Calculated properties

With HSE06-D3(BJ)//r2SCAN+rVV10 with a ωB97M-V cluster correction, we obtain for the etch step (*O)3Si(OH) + HF(g) → (*O)3SiF + H2O(g) (HF replacing OH) on a-SiO2 slab carrying 1.4 free OH per nm² of surface (at the Si that starts bonded to O at 1.62, O at 1.64, O at 1.64 and O at 1.66 Å, whose 1.62 Å bond breaks, 1.45 nm² cell) (remark: r2SCAN+rVV10 missed its lab check on barriers; one patch of a glass that a learned potential made; one site of one small amorphous model; other bonds change too; the surface is metastable, as it has a lower form) an activation energy from the adsorbed state of 1.27 eV.